First-principles data

When GaBi₂ in I4/mmm, no. 139 is calculated with MACE-MPA-0 (machine-learned potential), the G_H is 5.27 GPa, the Hill Young's modulus E_H is 15.27 GPa, the elastic stiffness c11 is 50.85 GPa, the elastic stiffness c12 is 49.68 GPa, the elastic stiffness c13 is 49.00 GPa and the elastic stiffness c33 is 58.18 GPa.

When a neutral interstitial hydrogen atom in zinc-blende beryllium polonide (32-atom cell) is calculated with r²SCAN+D3(BJ)-ATM, the M_tot per cell is 1 μ_B and the largest local spin magnetic moment μ_spin is 0.576 μ_B.

We ran rev-vdW-DF2 on a substitutional bromine impurity at the tellurium site (site 4 of 4) in Ga₈Te₄SeS₃ in Pm, no. 6 (1 in 8) and found that its calculated highest occupied to lowest unoccupied eigenvalue gap is 0.000 eV.

When Ti₂ZnSn in P4/mmm, no. 123 is calculated with optPBE-vdW, the electronic density of states near the Fermi level (within about 0.4 eV) is 0.813 states/eV per atom.